First-principles data

- gas-phase ion-pair formation e⁻ + SnH(NMe2) → Sn(NMe2)⁺ + H⁻ + e⁻: ωB97M-V//ωB97X-D3(BJ) (remark: not checked against measurements) minimum energy thermochemically required for the reaction at 0 K 8.28 eV